Computed values

According to r²SCAN + spin-orbit coupling, mobile holes (h⁺) in SrPO3F (P21/c) (remark: The holes are so heavy that they may hop rather than move in bands, which the calculation assumes) has a Seebeck coefficient at 600 K and a carrier concentration of 1e+18 cm⁻³ of 827 μV/K, a Seebeck coefficient at 600 K and a carrier concentration of 1e+19 cm⁻³ of 629 μV/K, a Seebeck coefficient at 600 K and a carrier concentration of 1e+20 cm⁻³ of 431 μV/K and a Seebeck coefficient at 600 K and a carrier concentration of 1e+21 cm⁻³ of 233 μV/K.
According to r2SCAN meta-GGA, Fe12CoGe3 (Pm-3m) has a per-axis rms displacement of Fe atoms from equilibrium at 298 K of 0.082 angstrom, a per-axis rms displacement of Co atoms from equilibrium at 298 K of 0.082 angstrom and a per-axis rms displacement of Ge atoms from equilibrium at 298 K of 0.094 angstrom.